r²SCAN gives KMg4Bi3 (P4/mmm) a directional harmonic mean hole mass ⟨1/mh*⟩⁻¹ of 0.383 m0.
HSE predicts that HfCrSi2C4 (No. 156) (remark: doubtful) has a directional harmonic mean hole mass ⟨1/mh*⟩⁻¹ of 0.613 m0.
GGA-PBEsol predicts that BaTiN2 (P4/nmm) (remark: doubtful) has a directional harmonic mean hole mass ⟨1/mh*⟩⁻¹ of 0.775 m0.
r2SCAN+D3(BJ) predicts that MgPtO3 (Cmcm) (remark: doubtful) has a directional harmonic mean hole mass ⟨1/mh*⟩⁻¹ of 2.086 m0.
r²SCAN gives SiC3N4 (Pm) a directional harmonic mean hole mass ⟨1/mh*⟩⁻¹ of 0.688 m0, a Γ-point frequency of the computational cell's topmost phonon branch of 1258 cm⁻¹ and an E_mix (ref. CN and SiN, both Pnnm) of 234.0 meV atom⁻¹.
WC gives NaKH2 (R3m) a directional harmonic mean hole mass ⟨1/mh*⟩⁻¹ of 1.260 m0.
BEEF-vdW predicts that Cd2HfSnO6 (No. 146) has a directional harmonic mean hole mass ⟨1/mh*⟩⁻¹ of 2.597 m0.
r²SCAN predicts that ZnInGaS3Te (No. 1) has a directional harmonic mean hole mass ⟨1/mh*⟩⁻¹ of 0.468 m0 and a Γ-point frequency of the computational cell's topmost phonon branch of 338.0 cm⁻¹.